Simulation summary

compound, system, theory, remark, "arsenic partial atomic charge (IAO scheme, ground state) [e]"
Al2O3 on GaAs(001) (Ga-term.), As atom (bonded to 4 Ga at 2.46 to 2.54 Å; 1.7 Å into the GaAs from the interface) in a stack, HSE, one small model of the interface, -0.10
pseudomorphic Al0.25Ga0.75As layer on a GaAs(001) substrate, As atom (bonded to 1 Al at 2.45 Å and 3 Ga at 2.46 Å; 7.8 Å into the Al0.25Ga0.75As from the interface) in a stack, HSE, one small model of the interface; the alloy is an ordered stand-in, -0.14
Al2O3 on As-terminated In0.5Ga0.5As(001), "As atom (bonded to 1 Ga at 2.49 Å, 1 As at 2.50 Å and 1 In at 2.63 Å; 0.0 Å from the defect's centre; 1.0 Å into the In0.5Ga0.5As from the interface) at an As dangling bond (backed by one As, one Ga and one In) (charge -1; 1.0 Å into the In0.5Ga0.5As from the interface) in a stack", HSE, one small model of the interface; the alloy is an ordered stand-in, -0.14
pseudomorphic In0.5Ga0.5As layer on an InP(001) substrate, As atom (bonded to 1 Ga at 2.48 Å and 3 In at 2.62 to 2.63 Å; 0.8 Å into the In0.5Ga0.5As from the interface) in a stack, HSE, one small model of the interface; the alloy is an ordered stand-in, -0.22
HfO2/GaAs(110), As atom (bonded to 3 Ga at 2.47 to 2.48 Å and 1 Hf at 3.28 Å; 0.7 Å into the GaAs from the interface) in a stack, HSE, one small model of the interface, -0.31